r2SCAN+rVV10 run on Ge3C (P3m1), biaxial ε∥ = -1.6%, (10-10) plane finished: average volume per atom = 16.8 Å³/atom
B1WC run on MgCdS2 (R3m), uniaxially strained by -0.5% along [0001] finished: calculated energy band gap = 2.87 eV
BEEF-vdW run on PtSSe (P2/m) (remark: doubtful: it relaxed to a cell whose proportions differ from the given one's by over 8%) finished: average volume per atom = 23.1 Å³/atom
SevenNet-0 (machine-learned potential) run on Rb4SSe (P4/mmm) finished: formation energy = -1.04 eV per atom